Simulation summary

gaseous ZnMe(CH2tBu) (name: methyl(neopentyl)zinc) was studied in ωB97X-D3(BJ), where its shortest Zn-C distance (center to ligand) equals 1.945 Å, its longest Zn-C distance (center to ligand) equals 1.955 Å and its C-Zn-C angle equals 180 degrees.
Within ωB97X-D3(BJ), gaseous ZnEt2(py)⁺ (doublet, cation of: diethyl(pyridine)zinc) is found to have a shortest Zn-C distance (center to ligand) of 1.964 Å, a longest Zn-C distance (center to ligand) of 2.258 Å, a Zn-N distance of 2.000 Å, a C-Zn-C angle of 106 degrees, a smallest C-Zn-N angle of 108 degrees and a largest C-Zn-N angle of 146 degrees.
gaseous ZnPh2⁺ (doublet, cation of: diphenylzinc) was studied in ωB97X-D3(BJ), where its shortest Zn-C distance (center to ligand) equals 1.908 Å, its longest Zn-C distance (center to ligand) equals 2.029 Å and its C-Zn-C angle equals 179 degrees.
Within ωB97X-D3(BJ), gaseous Zn(allyl)⁺ (singlet, cation of: (allyl)zinc) is found to have a shortest Zn-C distance (center to ligand) of 2.068 Å and a longest Zn-C distance (center to ligand) of 3.799 Å.
gaseous Zn(EtCp)2 was studied in PBE0-D3(BJ), where its shortest Zn-C distance (centre to ligand) equals 1.977 Å, its longest Zn-C distance (centre to ligand) equals 3.390 Å, its intrinsic atomic orbital charge on the central Zn equals 1.45 e and its Bader charge on the central Zn equals 0.95 e.
Within ωB97X-D3(BJ), gaseous ZnCpMe⁻ (doublet, rearranged, anion of: (cyclopentadienyl)(methyl)zinc) (remark: the ion is at best metastable) is found to have a shortest Zn-C distance of 2.017 Å.
gaseous Zn(allyl)⁻ (singlet, anion of: (allyl)zinc) was studied in ωB97X-D3(BJ), where its shortest Zn-C distance (center to ligand) equals 2.289 Å and its longest Zn-C distance (center to ligand) equals 3.667 Å.
Within ωB97X-D3(BJ), gaseous ZnEt2(OH2)⁺ (doublet, cation of: aquadiethylzinc) is found to have a shortest Zn-C distance (center to ligand) of 1.987 Å, a longest Zn-C distance (center to ligand) of 2.152 Å, a Zn-O distance of 2.079 Å, a C-Zn-C angle of 126 degrees, a smallest C-Zn-O angle of 103 degrees and a largest C-Zn-O angle of 131 degrees.
gaseous ZnEt2(AsH3)⁺ (doublet, cation of: (arsine)diethylzinc) was studied in ωB97X-D3(BJ), where its shortest Zn-C distance (center to ligand) equals 1.967 Å, its longest Zn-C distance (center to ligand) equals 2.251 Å, its Zn-As distance equals 2.498 Å, its smallest As-Zn-C angle equals 104 degrees, its largest As-Zn-C angle equals 147 degrees and its C-Zn-C angle equals 109 degrees.
Within ωB97X-D3(BJ), gaseous ZnEt(CF3) (name: ethyl(trifluoromethyl)zinc) is found to have a shortest Zn-C distance (center to ligand) of 1.940 Å, a longest Zn-C distance (center to ligand) of 1.998 Å and a C-Zn-C angle of 179 degrees.
Within ωB97X-D3(BJ), gaseous ZnEt2(PMe3)⁺ (doublet, cation of: diethyl(trimethylphosphine)zinc) is found to have a shortest Zn-C distance (center to ligand) of 1.955 Å, a longest Zn-C distance (center to ligand) of 2.373 Å, a Zn-P distance of 2.351 Å, a C-Zn-C angle of 106 degrees, a smallest C-Zn-P angle of 98 degrees and a largest C-Zn-P angle of 156 degrees.
gaseous ZnCp2 (name: bis(cyclopentadienyl)zinc) was studied in ωB97X-D3(BJ), where its shortest Zn-C distance (center to ligand) equals 2.002 Å, its longest Zn-C distance (center to ligand) equals 3.185 Å and its Cp-Zn-Cp angle equals 153 degrees.